Computed values

Compound, Space group, Case, Theory, Remark, q_min (lowest stable charge state) [e]
α-Si3N4, "P31c, #159", "substitutional Au on the Si site, Wyckoff 6c, CN = 4 (N), d_avg = 1.74 Å", r2SCAN with HSE06 band edges, -, -3
CaF2, Fm-3m, W on Ca's site, r2SCAN with HSE06 band edges, a further charge may be stable, 0.00
ferroelectric orthorhombic ZrO2, -, Co at an interstitial site, r2SCAN with HSE06 band edges, a lower state may be missing; a further charge may be stable, -1
2H-MoS2, "P6_3/mmc, #194", substitutional Na on the Mo site, DD-RSH-CAM, a lower state may be missing, -2
alpha-SnO, P4/nmm, interstitial Mo, HSE06, a lower state may be missing; this method missed its lab check, 0.00
Si2ON2, "Cmc2_1, #36", substitutional Ni on the Si site, r2SCAN with HSE06 band edges, a charge may not be stable; the carriers may be the host's own; a further charge may be stable; this method missed its lab check, -3
zinc-blende AlP, F-43m, interstitial N, HSE06, a lower state may be missing; this method missed its lab check, -1
InP, -, substitutional Bi on the In site, r2SCAN+rVV10 with HSE06 band edges, a further charge may be stable, 0.00
alpha-As2Te3, C2/m, interstitial Mg, r2SCAN+rVV10 with HSE06 band edges, a further charge may be stable; a lower state may be missing; the guest may have taken a host atom's site; this method missed its lab check, 0.00
ferroelectric orthorhombic HfO2, -, As at an interstitial site, DD-RSH-CAM, a lower state may be missing; the guest may have taken a host atom's site; this method missed its lab check, -3
Pb2ZrTiO6, "R3m, #160", substitutional Nb on the Zr site, HSE06, the carriers may be the host's own; a charge may not be stable; this method missed its lab check, -1
ordered Ga0.125Al0.875N, "Cm, #8", "substitutional Hf on the Al site, chemically ordered alloy, 4b site, 4 N neighbors, mean bond length 1.89 Å", DD-RSH-CAM, a charge may not be stable; a lower state may be missing; a further charge may be stable; this method missed its lab check, -2